Calculated properties

Q: What does MACE-MPA-0 (machine-learned potential) give for PrNiSi2 (Amm2)?
A: The formation enthalpy is -0.5 eV atom⁻¹.